## Sc2TiSiO7 (space group Cm), (010) surface, 13.0 Å film
PBEsol results
mean distance to the nearest neighbour: 1.776 Å
distance between the film's outermost nuclei: 12.02 Å
shortest distance between two atoms: 1.626 Å

## Mn (space group Fm-3m)
revPBE results
remark: doubtful
density of states within about 0.2 eV of the Fermi level: 1.474 states/eV per atom
mean Fermi velocity: 4.020 10⁵ m/s

## Ga3AlPAs3 (space group Cm), (010) surface, 6.0 Å film
PBEsol results
surface energy: 0.80 J/m²

## rock-salt SnTe (space group Fm-3m), (001) surface, 6.3 Å film
r²SCAN results
ionization potential: 4.08 eV

## B20 cobalt monosilicide(001) surface, 6.6 Å film
optB86b-vdW results
remark: doubtful: it includes the strain energy of another functional's geometry
surface energy: 2.24 J/m²

## Fe2AlB2 (space group Cmmm), C substituting for B, 25% C
PBEsol results
density of states within about 0.4 eV of the Fermi level: 0.489 states/eV per atom
spin polarisation near the Fermi level: -26.42 %
net spin moment of the cell: 4.871 μB
largest spin moment on one atom: 1.261 μB

## Ru2Cl3Br3 (space group Pm, no. 6), neutral missing Cl atom (site 4 of 6), 32-atom cell
PBE results
remark: doubtful
density of states within about 0.4 eV of the Fermi level: 0.637 states/eV per atom

## GeSi14C (space group P3m1), neutral Si vacancy (site 6 of 14), 48-atom cell
PBEsol results
largest shift of a host atom: 0.338 Å